Computed values

* cubic K2O(111) deposited on monoclinic Te2O5(100): r2SCAN+rVV10 work of separation 1.74 J/m^2, minimum interfacial distance 1.86 angstrom, potential step due to the interface dipole -5.51 eV
* Pm-3m YZn(111) on I4/mcm SrS2(001): r2SCAN+rVV10 (remark: this method failed a lab check: work of separation) work of separation 2.75 J/m^2
* face-centered cubic Al(110) deposited on tetragonal Hf2Ge(211): r2SCAN+rVV10 work of separation 2.53 J/m^2, minimum interfacial distance 2.51 angstrom, work function difference (film minus the substrate) -0.0995 eV
* cubic ZnS(100) deposited on orthorhombic Bi2GeO5(110), coincidence cell 3: r2SCAN+rVV10 work of separation 0.952 J/m^2, minimum interfacial distance 1.89 angstrom, potential step due to the interface dipole 1.48 eV
* orthorhombic Ba2ZnAs2(110) deposited on rhombohedral Ge4As2Te7(0001): r2SCAN+rVV10 work of separation 0.434 J/m^2, minimum interfacial distance 3.29 angstrom, potential step due to the interface dipole -2.03 eV
* sulvanite-type Cu3TaTe4(110) deposited on hexagonal WS2(0001): r2SCAN+rVV10 work of separation 0.249 J/m^2, minimum interfacial distance 2.29 angstrom, potential step due to the interface dipole 0.247 eV
* orthorhombic TiSi(001) deposited on cubic AlAs(110): r2SCAN+rVV10 (remark: this method failed a lab check: work of separation) work of separation 1.31 J/m^2
* MAX-phase Ti2GaN(10-10) deposited on rhombohedral KLaS2(10-14): r2SCAN+rVV10 (remark: this method failed a lab check: work of separation) work of separation 0.622 J/m^2